{"formula": "monoclinic HfTiSSe₂Te", "sg": "Pm, #6", "xc": "vdW-DF-C09", "remark": "doubtful: it includes the strain energy of another functional's geometry", "mixing energy relative to Hf₂SSe₂Te and Ti₂SSe₂Te in the Pm structure [meV atom⁻¹]": 2.137}